hafnium osmium phosphide (HfOsP) (space group P6̄2m), r2SCAN structure
functional: PBEsol + Boltzmann transport with a constant mean free path
remark: the same calculation in r2SCAN missed its lab check; so anisotropic that a polycrystal's value can lie far from the mean
1/(e·abs(mean R_H)) at 295 K: 1.14 ×10²² cm⁻³
carrier Hall mobility normalised to a mean free path of 1 nm at 295 K: 3.49 cm² V⁻¹ s⁻¹

aqueous reaction Si(NH₂)₂(OH)-NHSiH₃ + HF + HCl (Si–N cleavage, silicon nitride cluster model), 3 further explicit waters, etchant at 1 mol/L, its parts already together, associative path
functional: LC-ωPBE-D3(BJ)/SMD//B3LYP-D4
remark: this method missed its lab check
ΔG_IM4 relative to the sum of the isolated reactants (adduct, T = 25 °C): -133.2 kJ mol⁻¹
Gibbs energy change from the separated reactants to the fifth transition state (Si–N bond rupture) at 25 °C: -101.6 kJ mol⁻¹
product-complex free energy at 25 °C, referenced to the free reactants: -140.5 kJ mol⁻¹

gas-phase reaction PFCl2 → PCl2 + F
functional: PBE0-D3(BJ)
d(P-F) to the leaving ligand in the reactant: 1.582 angstrom
total WMBO to the leaving ligand: 0.71
reciprocal of the compliance constant of the bond that breaks: 484 N/m
Bader charge of the leaving ligand in the reactant: -0.81 e
vertical electronic dissociation energy (unrelaxed fragments): 475 kJ mol⁻¹

amorphous oxide with a metal composition of In:Ga:Zn = 2:1:1, O atom (bonded to 2 In and 2 Zn at 1.89 to 2.19 Å), defect-free, quenched sample 4
functional: r²SCAN with semicore states
remark: such values missed their lab check; a learned potential made the glass
C_Q (e²qQ/h) of ¹⁷O: 1.58 MHz

bare Cu(111) surface, bis(ethylcyclopentadienyl)ruthenium adsorbed on a full inhibitor layer of HCOOH (bound by HCOOH → CHO2* + ½ H2; 6.7 per nm²), less one molecule per cell,, 1.48 nm² cell
functional: r²SCAN+rVV10
d_min(Ru_molecule–H_inhibitor): 2.84 angstrom
height of the precursor's Ru relative to the undisturbed layer's topmost non-H atom: 3.3 angstrom
q_Bader of the adsorbed molecule: 0.03 e

NH₂/NH-terminated amorphous Si₃N₄ (4.3 NH₂/nm², 4.3 NH/nm²), MoCl5 adsorbed on a full inhibitor layer of acetylacetone (enol) (bound by Hacac + NH2* → C5H7O2* + NH3; 3.4 per nm²), less one molecule per cell,, 1.16 nm² cell
functional: transition-state theory on HSE06-D3(BJ)//r²SCAN+rVV10
remark: not checked against measurements; one patch of a glass that a learned potential made; the slab has a lower form; with estimated vibrations
Arrhenius activation energy E_a,des for desorption of the intact molecule, T = 400 °C: 1.37 eV
log10[k_des,mol (s⁻¹)] at 250 °C: 5.9
log10[k_des,mol (s⁻¹)] at 400 °C: 8.8
log10[k_des,mol (s⁻¹)] at 550 °C: 10.7

Ru(0001) with adsorbed Co(CO)₃(NO) and no other surface species or termination layer, coverage 0.99 per nm², intact
functional: rev-vdW-DF2
remark: the same calculation in r2SCAN+rVV10 missed its lab check; partly dissociated, with a bond stretched by over 18%
energy of adsorption, negative when adsorption is favorable: -3.63 eV

wet-chemical oxidation of the germanium–silicon bond in GeH₂(OH)–SiH₃ (SiGe cluster model) by aqueous peracetic acid, 3 further explicit waters, etchant at 1 mol/L, multistep oxidation
functional: LC-ωPBE-D3(BJ)/SMD//B3LYP-D4
remark: this method missed its lab check; ωB97M-V's barriers for Ge and SiGe are far above those from measured etch rates
overall free-energy barrier ΔG‡ (25 °C, largest climb from the reactants or any earlier minimum): 101.7 kJ mol⁻¹
per-bond log10 TST rate (rate in s⁻¹) for 1 M etchant at T = 25 °C: -5.0

gaseous Al(OSi(OH)(OSiH3)2)(CH3)2
functional: ωB97X-D3(BJ)
dipole moment μ: 1.68 D

stack of α-In2Se3-type In2S3 (fourfold side up), α-In2Se3-type In2S3 (fourfold side down) and α-In2Se3-type In2S3 (fourfold side down) (bottom to top) in AcBbA BaAcB AbBcA stacking, sites lettered from the bottom, anions in capitals
functional: LDA
remark: not checked against measurements; rough, as the gap is nearly or fully closed; the LDA lacks long-range dispersion
interlayer binding energy per interface: 9.73 meV/Å^2

the bcc W(110) / 1 atomic plane of bcc Ta(110) / bcc W(110) junction, listed from the bottom up, strained by up to 2.7%, close-packed rows parallel
functional: r2SCAN
remark: an idealized interface
out-of-plane separation Δz between adjacent Ta and upper W layers: 2.29 angstrom
minimum interatomic distance d(Ta–W) from the Ta to the upper W: 2.80 angstrom

the reaction Si2* → 2 Si* on Si-terminated C54-TiSi2(111)
functional: harmonic transition-state theory on rev-vdW-DF2
remark: this method missed its lab check on barriers; the saddle has no imaginary mode on a rigid slab; the surface itself rearranges
log₁₀ of the forward rate constant k_f (s⁻¹) at 200 °C: 7.0
log₁₀ of the forward rate constant k_f (s⁻¹) at 300 °C: 8.0
log₁₀ of the forward rate constant k_f (s⁻¹) at 400 °C: 8.8

polar orthorhombic ZrO₂ (space group Pca2_1) with 6.25% of the cations replaced by Ga and 3.12% of the anions replaced by F, stress-free, one quasi-random Zr30Ga2O62F2 cell, uniform polarization reversal through the tetragonal structure
functional: LDA
remark: the same calculation in r2SCAN+rVV10 missed its lab check; real films switch at far lower fields
intrinsic coercive field from the maximum slope of the switching path, forward: 9.2 MV/cm
intrinsic E_c from the steepest slope of the path (backward): 6.8 MV/cm

amorphous In-Zn oxide (In:Zn = 5:1), O vacancy (charge +1; the missing O was bonded to 3 In; nearest metals In at 1.8 Å, In at 2.0 Å, In at 2.2 Å, In at 3.6 Å and In at 3.6 Å)
functional: r2SCAN
remark: not checked against measurements; a learned potential made the glass; this form is never the stable one in HSE06
second-moment width √M_2 of the full In, Ga and H ESR hyperfine envelope: 263.1 mT
rms EPR linewidth ΔB_rms (whole pattern, In, Ga and H hyperfine structure, top-contributing nucleus left out): 21.8 mT
spin-density participation ratio normalised to a cell of about 170 atoms: 0.060

initially bare bixbyite Y2O3(111), after adsorbing 9.3 HF per nm², reaction HF(g) → HF(surface, split or whole), 1.94 nm² cell
functional: r²SCAN+rVV10
remark: not checked against measurements; a rebuilt layer, which a real surface needn't reach
mean differential reaction energy over the range from zero to this coverage: -2.11 eV
mean reaction energy between 6.2 nm⁻² and this coverage: -1.50 eV

gas-phase dissociative electron attachment e⁻ + AcOtBu → tBu⁻ + OAc, parent molecule: tert-butyl acetate
functional: ωB97M-V//ωB97X-D3(BJ)
remark: not checked against measurements
reaction threshold energy from thermochemistry at 0 K: 3.93 eV

a-InGaZnO₄ at a low density of 5.24 g/cm³, Ga atom (bonded to 5 O; 3.90 Å from the defect) at an O vacancy (charge +2; the missing O was bonded to 2 In and 2 Zn; nearest metals In at 2.4 Å, Zn at 2.4 Å, Zn at 2.5 Å, In at 2.7 Å and Ga at 3.4 Å)
functional: r2SCAN
remark: such values missed their lab check; a learned potential made the glass
quadrupole interaction constant C_Q of the ⁷¹Ga nucleus: -9.2 MHz
electric field gradient asymmetry parameter: 0.72

clean Si(001)-2×1, reaction Ge2H6(g) → Ge2H5* + H* (dissociative adsorption) at neighbouring atoms of two dimers in one row (bare Si and bare Si), 2.36 nm² cell
functional: r²SCAN+rVV10
remark: not checked against measurements
pre-reaction adsorption energy, negative when bound: -0.71 eV
reaction energy with the separated reactants as the zero of energy, to the product: -2.46 eV

complex-formation step [Au(H₂O)₂]⁺ + NO₃⁻ → [Au(NO₃)(H₂O)] + H₂O in aqueous medium, ligand, in any protonation state: nitrate
functional: PBE0-D3(BJ)/SMD//B3LYP-D4 with no outer waters
remark: the same calculation in ωB97M-V/SMD missed its lab check; the method's mean absolute error on like measurements is 8.8 log units
base-10 logarithm of the binding constant K at 25 °C: 3.4

surface reaction Al(CH₃)₂Cl_ads → Al(CH₃)₂_ads + Cl_ads on single-crystal Mo(111)
functional: rev-vdW-DF2
Al-Cl bond length in the transition state (breaking bond): 2.68 angstrom
transition-state imaginary-mode wavenumber with immobile slab atoms, sign dropped: 50 cm^-1
net Bader charge of the adsorbate at the transition state: -0.38 e
change in forward activation energy on including zero-point energy: 0.00 eV

gaseous PtO⁻, doublet, anion of: platinum monoxide
functional: PBE0-D3(BJ)//ωB97X-D3(BJ)
ΔE_elec (quartet − doublet): 0.28 eV

gas-phase dissociation TeMe(CF3) → Te(CF3) + CH3
functional: CCSD(T)//ωB97X-D3(BJ)
remark: not checked against measurements
0 K bond dissociation energy: 2.32 eV

Pd3Bi2S2 (space group C2/m), r2SCAN structure, axes c < b < a
functional: HSE06 + Boltzmann transport with a constant mean free path
remark: the same calculation in r2SCAN missed its lab check; so anisotropic that a polycrystal's value can lie far from the mean
1/(e·abs(mean R_H)) at 295 K: 3.52 ×10²² cm⁻³
carrier Hall mobility normalised to a mean free path of 1 nm at 295 K: 0.721 cm² V⁻¹ s⁻¹

Al₇BN₈ (space group Cm), Zr on the B site (Zr(B)), an ordered alloy
functional: HSE06
remark: this method missed its lab check on levels
300 K emission peak width (FWHM) for capture of a VBM hole by the 0 charge state: 0.62 eV